DFT results

DFT-r2SCAN predicts that CaNi5 (Cmcm, #63) has a V/N of 14.4 Å^3/atom.
DFT-r2SCAN gives Ga3AlO6 (Cm, #8) an incompressibility of 188 GPa.